DFT results

CdTiSeO6 (P312), on the lattice of CdTiTeO6 | evGW0@PBEsol | calculated band gap 3.06 eV
FeAl3 (P42/mnm) | r2SCAN meta-GGA (remark: without LO-TO splitting) | highest zone-center phonon 446 cm-1
BaLaAu2Zn2 (P-3m1) | PET-OMAD-S (machine-learned potential) | shear modulus (Hill average) 15.79 GPa | Young's modulus (Hill average) 43.10 GPa | elastic constant C11 91.32 GPa | elastic constant C12 52.48 GPa | elastic constant C13 36.56 GPa | elastic constant C33 61.53 GPa
Ag2Pd2SnSb (P4mm) | r2SCAN meta-GGA | volume 18.9 Å³/atom